When Fe3 O8 [R-3m] is calculated with r2SCAN+U, the net magnetization is 0.00 Bohr magnetons per atom.